Calculated properties

## *Hf(NH₃)Br → *Hf(NH₂)Br + *H on the Hf/N-terminated HfN(100) facet
RPBE//rev-vdW-DF2 results
remark: the barrier may be too low, as DFT didn't follow the whole path
activation barrier from the adsorbed reactant: 0.43 eV

## amorphous Ga-Zn oxide (Ga:Zn = 1:2), O atom (bonded to 1 Ga and 2 Zn; 3.53 Å from the defect) at interstitial H (charge -1; as a hydroxyl; nearest metals Ga at 2.4 Å, Zn at 2.5 Å, Zn at 2.5 Å, Zn at 2.7 Å and Zn at 2.7 Å)
r2SCAN results
remark: not checked against measurements; a learned potential made the glass; metals trap two of the electrons, and in HSE06 such forms are almost never as stable as charge +1; includes a lasting rearrangement of the glass; without the cell's charged background, about 0.2 eV higher per unit of positive charge; with the core hole its sign may differ
initial-state O 1s binding-energy shift (relative to its element's mean in the defect-free film): -0.62 eV
initial-state O 1s binding-energy shift (relative to the same atom without the defect): 0.00 eV

## reaction Rh(PF3)* → Rh* + PF3* on Al/Rh-terminated RhAl(110) precovered with 11.9 Al per nm², lateral cell area: 1.01 nm²
r2SCAN+rVV10//rev-vdW-DF2 results
remark: this method puts whole depositions too far uphill
reaction energy (each species adsorbed separately): 0.50 eV

## a-Si₃N₄ with 4.3 NH₂ sites/nm² and 4.3 NH sites/nm², band of the rock of NH2 bonded to Si (the lower in wavenumber of 2 such; one mode per cell) at the reacting site after the step N-H* + Hf(NMe2)4 → N-Hf(NMe2)3* + HNMe2, A_cell = 1.2 nm²
PBEsol results
remark: not checked against measurements; one small patch, and a learned potential made the glass; the product may have lower forms; rough, from few k-points
infrared intensity (per cell, summed over both in-plane directions): 320 km/mol

## HfO2/SiO2 on Si(001), Si atom (bonded to 3 O at 1.66 to 1.67 Å and 1 Hf at 3.08 Å; 1.4 Å from the defect's centre; 2.6 Å into the amorphous SiO2 from the Si/SiO2 interface at the channel's lower face) at an O vacancy (charge 0; 2.6 Å into the amorphous SiO2 from the SiO2/HfO2 interface nearest the channel's lower face) in a stack
r2SCAN ΔSCF on HSE06 geometries results
remark: atoms' shifts narrowly missed their lab check; one small model of the interface; the frozen core made Si's shifts 12% too large in test molecules
core-level Si 2p binding-energy shift (relative to the same atom without the defect): -1.44 eV

## Al diffusion in bulk Cu
r2SCAN+rVV10 results
remark: the same calculation in r2SCAN missed its lab check
activation energy including any defect formation: 2.00 eV

## non-crystalline InGaZnO₄, reaction Zn-O + H2S → Zn-SH + H-O of one molecule with one Zn-O bond, single representative site, bond length 2.01 Å, nearest neighbors 4 O for the attacked Zn and 2 Zn and 2 In for the leaving O, whose other bonds lie at 107°, 118° and 127° to the breaking bond
rev-vdW-DF2 on r2SCAN+rVV10 geometries results
remark: the same calculation in r2SCAN+rVV10 missed its lab check on reaction energies; a learned potential made the glass; other bonds change too; the search is unsure in glasses with a metal; the molecule falls apart with no barrier
reaction energy (from the free gas and the empty glass, negative if favourable): 2.24 eV

## Si₂Cl₆ on Si-terminated CoSi₂(111) with 1.8 preadsorbed PF₃ per nm², lateral cell area: 1.12 nm²
rev-vdW-DF2 results
Cl-Si bond length within the adsorbate: 2.05 Å
Si-Si bond length within the adsorbate: 2.35 Å

## the reaction N2H4* → 2 NH2* on Ru(0001) precovered with 2.9 tmm per nm², 1.02 nm² cell, tmm: trimethylenemethane
rev-vdW-DF2 results
remark: this method missed its lab check on clean surfaces' barriers; any barrier to entering the layer is left out
energy of the transition state relative to the gas-phase reactant: -0.30 eV

## isolated Au adatom at the B-type step (triangular microfacet) on Al(111)
PBEsol results
energy at the step's foot relative to the terrace: -0.908 eV

## Q³ α-cristobalite SiO₂(101) surface (4.9 SiOH nm⁻²), band of the Si-O stretch of OH bonded to Si (2 modes per cell) at the reacting site after the step O-HfBr3* + NH3 → O-HfBr2(NH2)* + HBr (earlier: HfBr4 binds at O-H and loses Br as HBr), A_cell = 1.6 nm²
HSE06-D3(BJ) results
remark: the product may have lower forms
mean length of the stretching bonds: 1.609 Å

## amorphous In-Ga-Zn-O (In:Ga:Zn = 3:1:2), O atom (neighbours Ga at 1.88 Å (which has 4 O), In at 2.08 Å (5 O), Zn at 2.16 Å (4 O), In at 2.28 Å (6 O); 2.06 Å from the defect) at an O vacancy (charge +2; the missing O was bonded to 1 In, 1 Ga and 1 Zn; nearest metals Zn at 1.8 Å, Ga at 2.0 Å, In at 2.6 Å, In at 3.3 Å and In at 3.4 Å)
LAK on r2SCAN geometries results
remark: such values missed their lab check; a learned potential made the glass; the structure isn't a minimum in HSE06
quadrupole coupling C_Q of ¹⁷O: 3.35 MHz
field-gradient asymmetry η: 0.65

## F-43m InSb containing 9.0×10²⁰ cm⁻³ of Ge_In defects (6.25% of In sites), periodic doping, neutral charge state, lattice vectors held at pristine r2SCAN+rVV10 values, SOC off
HSE06 on r2SCAN geometries results
remark: not checked against measurements
computed band gap of the undoped host: 0.320 eV

## monoclinic zirconia, gallium–hafnium defect pair (Ga_Zr–Hf_Zr), charge 0, spin 1/2, about C1 symmetry, nucleus: Zr with 7 O at 2.03 to 2.28 Å, 2.28 Å from the atom with the most spin
r2SCAN on HSE06 geometries results
remark: a lower, rearranged state exists; the isotropic part lacks core polarization; in a test radical the isotropic part was over 25% off the all-electron value
axial ⁹¹Zr hyperfine coupling b (A∥ = a + 2b): 0.61 MHz

## reaction CH₄* → CH₃* + H* on Si-terminated IrSi(011) (axes b < a < c) precovered with 10.2 F per nm², lateral cell area: 1.57 nm²
r2SCAN+rVV10//rev-vdW-DF2 results
remark: the same calculation in rev-vdW-DF2 missed its lab check on clean surfaces' barriers; the surface itself rearranges; the layer rearranges into a lower form than its reference; an adsorbed state may be short-lived; the layer has a lower arrangement that the search missed; the search may have missed a lower arrangement of the layer; may include a further rebuilding of the surface; the products may have a lower form, or attract; a reactant or product has no intact minimum
reverse activation barrier from the separately adsorbed products: 0.59 eV

## amorphous In-Ga oxide (In:Ga = 1:1), nearest metal to an H on metal at an O vacancy holding one H (charge -1; with two electrons trapped on metals)
HSE06 ΔSCF on r2SCAN geometries results
remark: not checked against measurements; a learned potential made the glass; most sites may ionize in a larger cell; some sites aren't minima in HSE06; most sites are probably less stable than at charge +1
scatter (1σ) of the core-level In 3d binding-energy shift (over 12 sites where that is In): 0.25 eV